Relaxed structures from a DFT study of N2O adsorbed on Ru(0001) precovered with 1.9 (MeCp) per nm²

They can include metastable forms and reference structures, such as a clean host or a free molecule. Learned potentials proposed many of the starting structures, and made any amorphous part.

A slab (C18H21N2ORu100), relaxed in rev-vdW-DF2 with the first 50 atoms held:
142
Lattice="13.5531 0 0 -6.7765 11.7373 0 0 0 27.5" pbc="T T F"
Ru 0 1.565 6
Ru 2.711 1.565 6
Ru 5.421 1.565 6
Ru 8.132 1.565 6
Ru 10.842 1.565 6
Ru -1.355 3.912 6
Ru 1.355 3.912 6
Ru 4.066 3.912 6
Ru 6.777 3.912 6
Ru 9.487 3.912 6
Ru -2.711 6.26 6
Ru 0 6.26 6
Ru 2.711 6.26 6
Ru 5.421 6.26 6
Ru 8.132 6.26 6
Ru -4.066 8.607 6
Ru -1.355 8.607 6
Ru 1.355 8.607 6
Ru 4.066 8.607 6
Ru 6.776 8.607 6
Ru -5.421 10.955 6
Ru -2.711 10.955 6
Ru 0 10.955 6
Ru 2.711 10.955 6
Ru 5.421 10.955 6
Ru 1.355 0.782 8.138
Ru 4.066 0.782 8.138
Ru 6.777 0.782 8.138
Ru 9.487 0.782 8.138
Ru 12.198 0.782 8.138
Ru 0 3.13 8.138
Ru 2.711 3.13 8.138
Ru 5.421 3.13 8.138
Ru 8.132 3.13 8.138
Ru 10.843 3.13 8.138
Ru -1.355 5.477 8.138
Ru 1.355 5.477 8.138
Ru 4.066 5.477 8.138
Ru 6.777 5.477 8.138
Ru 9.487 5.477 8.138
Ru -2.711 7.825 8.138
Ru 0 7.825 8.138
Ru 2.711 7.825 8.138
Ru 5.421 7.825 8.138
Ru 8.132 7.825 8.138
Ru -4.066 10.172 8.138
Ru -1.355 10.172 8.138
Ru 1.355 10.172 8.138
Ru 4.066 10.172 8.138
Ru 6.777 10.172 8.138
Ru 10.841 1.564 10.248
Ru 6.788 8.612 10.24
Ru 0.004 1.57 10.273
Ru 2.712 1.567 10.271
Ru 5.414 1.568 10.265
Ru 8.13 1.571 10.258
Ru -1.363 3.922 10.28
Ru 1.358 3.917 10.264
Ru 4.055 3.905 10.271
Ru 6.776 3.909 10.279
Ru 9.479 3.913 10.271
Ru -2.714 6.263 10.286
Ru -0.014 6.266 10.269
Ru 2.7 6.261 10.27
Ru 5.419 6.257 10.281
Ru 8.131 6.259 10.27
Ru -4.063 8.615 10.273
Ru -1.357 8.614 10.276
Ru 1.346 8.608 10.275
Ru 4.063 8.607 10.266
Ru 5.421 10.945 10.279
Ru -5.421 10.952 10.286
Ru -2.713 10.952 10.279
Ru -0.004 10.96 10.279
Ru 2.709 10.955 10.284
Ru 1.377 0.762 12.32
Ru 4.086 0.768 12.336
Ru 6.738 0.782 12.326
Ru 9.465 0.797 12.346
Ru 12.208 0.785 12.309
Ru 0.006 3.122 12.341
Ru 5.406 3.126 12.32
Ru -1.378 5.535 12.332
Ru 4.085 5.466 12.305
Ru 6.759 5.464 12.316
Ru 9.484 5.517 12.322
Ru -2.71 7.836 12.341
Ru 2.674 7.843 12.323
Ru 5.428 7.803 12.345
Ru 8.168 7.814 12.334
Ru -0.009 7.862 12.339
Ru -4.041 10.182 12.34
Ru -1.359 10.173 12.346
Ru 1.316 10.16 12.327
Ru 10.827 3.148 12.396
Ru 1.365 5.495 12.396
Ru 4.043 10.164 12.44
Ru 6.775 10.174 12.39
Ru 2.716 3.126 12.457
Ru 8.102 3.167 12.452
C 9.247 1.211 14.45
C 10.516 1.945 14.428
C 0.404 4.687 14.435
C 6.441 8.715 14.394
C 8.192 2.238 14.523
C 1.781 2.786 14.53
C 0.373 3.222 14.453
C 10.256 3.365 14.507
C 1.775 5.137 14.52
C 5.144 8.05 14.453
C 4.13 9.117 14.498
C 6.271 10.163 14.512
C 4.802 10.387 14.523
C 8.785 3.546 14.585
C 2.642 3.934 14.597
H -0.444 5.304 14.75
H 7.362 8.222 14.73
H 11.461 1.501 14.751
H 2.074 1.814 14.932
H 7.198 2.019 14.919
H 3.125 8.959 14.898
H 9.138 0.266 14.99
H -0.403 2.694 15.012
H 10.935 4.062 15.005
H 2.055 6.074 15.007
H 5.008 7.098 14.969
H 4.371 11.257 15.016
H 4.59 4.776 15.058
H 8.644 5.661 15.061
H 0.254 0.313 15.249
H 7.104 4.774 15.19
H 4.483 3.016 15.267
H -5.331 10.731 15.266
C 3.926 3.958 15.382
C 8.191 4.698 15.353
C 7.16 10.971 15.426
H 8.371 4.552 16.436
H 3.704 4.104 16.456
H 6.912 10.765 16.485
N 7.144 7.767 17.762
N 7.64 7.149 18.576
O 8.151 6.502 19.433
